crystal  space group  method  work function [eV]
CaCu2Sn2 (103)  P4/nmm  r²SCAN  4.1